DD-r2SCAN + one-dimensional multiphonon theory with HSE06 coupling predicts that the (H_i–Si_Al) defect complex in sapphire (aluminum oxide) (net spin moment: 0 μB for charge 0, 1 μB for charge -1) (remark: from an extrapolated curve; such values missed their lab check badly, and real capture can be far faster) has a direct multiphonon electron capture cross-section at 300 K, charge state 0 of 2e-14 cm².
HSE06 + one-dimensional multiphonon theory gives Be_Zr in baddeleyite (zirconium dioxide) (net spin moment: 1 μB for charge -1, 0 μB for charge -2) (remark: it has rearranged away from the named sites; one charge is never the lowest (negative U); the host also self-traps holes; from an extrapolated curve; near or past the s-wave limit, so it only shows fast capture; such values missed their lab check badly, and real capture can be far faster) a direct multiphonon hole capture cross-section at 300 K, charge state -2 of 5.1e-13 cm², a direct multiphonon hole capture cross-section at 150 K, charge state -2 of 1.1e-12 cm², a direct multiphonon hole capture cross-section at 450 K, charge state -2 of 3.1e-13 cm², a direct multiphonon rate coefficient for hole capture at T = 300 K into the defect with initial charge q = -2 of 3.3e-06 cm³/s and an Ea of the hole-capture cross-section σp(T) around 300 K (initial charge state q = -2) of -0.03 eV.
r2SCAN + one-dimensional multiphonon theory with HSE06 coupling gives the (Zn_Si–As_Si) defect complex in silicon (Si) (net spin moment: 1 μB for charge 0, 0 μB for charge -1) (remark: less sure for a partly filled level; depends on the cell's size; from an extrapolated curve; other routes probably dominate; such values missed their lab check badly, and real capture can be far faster) a direct multiphonon electron capture cross-section at 300 K, charge state 0 of 8.1e-24 cm² and a direct multiphonon hole capture cross-section at 300 K, charge state -1 of 5.7e-15 cm².
DD-r2SCAN + one-dimensional multiphonon theory with HSE06 coupling gives Al_B in hexagonal boron nitride (net spin moment: 1 μB for charge -1, 0 μB for charge -2) (remark: one charge is never the lowest (negative U); the repulsion is overstated; such values missed their lab check badly, and real capture can be far faster) a direct multiphonon electron capture cross-section at 300 K, charge state -1 of 5.5e-19 cm².
DD-r2SCAN + one-dimensional multiphonon theory with HSE06 coupling predicts that F on N's site next to Mn on Ga's site in wurtzite GaN (space group P63mc) (net spin 4 μB at charge 0 and 5 μB at charge -1) (remark: one charge is never the lowest (negative U); may be a broken-symmetry spin state; it has rearranged away from the named sites; such values missed their lab check badly, and real capture can be far faster) has a direct multiphonon electron capture cross-section at 300 K, charge state 0 of 1.1e-14 cm².
DD-r2SCAN + one-dimensional multiphonon theory with HSE06 coupling predicts that V_O in magnesia (MgO) (net spin moment: 1 μB for charge +1, 0 μB for charge 0) (remark: other routes probably dominate; such values missed their lab check badly, and real capture can be far faster) has a direct multiphonon electron capture cross-section at 300 K, charge state +1 of 4.7e-21 cm².
DD-r2SCAN + one-dimensional multiphonon theory with HSE06 coupling predicts that F on O's site in HfSiO4 (space group I41/amd) (net spin 1 μB at charge 0 and 0 μB at charge -1) (remark: one charge is never the lowest (negative U); such values missed their lab check badly, and real capture can be far faster) has a direct multiphonon electron capture cross-section at 300 K, charge state 0 of 4.7e-16 cm².
HSE06 + one-dimensional multiphonon theory gives Rh_Sn in rutile stannic oxide (space group No. 136) (net spin moment: 2 μB for charge +1, 1 μB for charge 0) (remark: other routes probably dominate; depends on where the coupling is taken; such values missed their lab check badly, and real capture can be far faster) a direct multiphonon hole capture cross-section at 300 K, charge state 0 of 2.5e-20 cm², a direct multiphonon hole capture cross-section at 150 K, charge state 0 of 3.1e-20 cm², a direct multiphonon hole capture cross-section at 450 K, charge state 0 of 2.3e-20 cm², a direct multiphonon rate coefficient for hole capture at T = 300 K into the defect with initial charge q = 0 of 2.4e-13 cm³/s and an Ea of the hole-capture cross-section σp(T) around 300 K (initial charge state q = 0) of -0.01 eV.
DD-r2SCAN + one-dimensional multiphonon theory with HSE06 coupling gives Ag_Ti in tetragonal STO (net spin moment: 0 μB for charge +1, 1 μB for charge 0) (remark: the same atoms are lower as another defect; one charge is never the lowest (negative U); the carrier changes its orbital on the way; depends on the cell's size; may include a distortion of the host itself; from an extrapolated curve; other routes probably dominate; such values missed their lab check badly, and real capture can be far faster) a direct multiphonon electron capture cross-section at 300 K, charge state +1 of 6.7e-21 cm².
r2SCAN + one-dimensional multiphonon theory with HSE06 coupling gives the (V_N–Zn_Al) defect complex in aluminum nitride (AlN) (net spin moment: 1 μB for charge +1, 0 μB for charge 0) (remark: depends on where the coupling is taken; such values missed their lab check badly, and real capture can be far faster) a direct multiphonon hole capture cross-section at 300 K, charge state 0 of 1.5e-15 cm².
HISS + one-dimensional multiphonon theory with HSE06 coupling predicts that the (V_Ga–S_O) defect complex in beta-gallium(III) oxide (space group No. 12) (mean bond lengths 1.84 Å to the 4 O neighbours of the Ga site and 1.87 Å to the 3 Ga neighbours of the O site, net magnetization 1 μB at charge 0 and 0 μB at charge -1) (remark: the same atoms are lower as another defect; such values missed their lab check badly, and real capture can be far faster) has a direct multiphonon electron capture cross-section at 300 K, charge state 0 of 1e-16 cm².
HSE06 + one-dimensional multiphonon theory predicts that the (F_O–C_Si) defect complex in alpha-quartz silicon dioxide (total magnetic moment 1 μB for q = 0 and 0 μB for q = -1, metastable configuration at q = -1) (remark: it has rearranged away from the named sites; such values missed their lab check badly, and real capture can be far faster) has a direct multiphonon electron capture cross-section at 300 K, charge state 0 of 1.5e-14 cm², a direct multiphonon electron capture cross-section at 150 K, charge state 0 of 1.8e-14 cm², a direct multiphonon electron capture cross-section at 450 K, charge state 0 of 1.4e-14 cm², an electron capture coefficient Cn at 300 K by direct multiphonon capture, initial charge state 0 of 2.4e-07 cm³/s and an activation energy of the electron capture cross-section near 300 K, charge state 0 of -0.01 eV.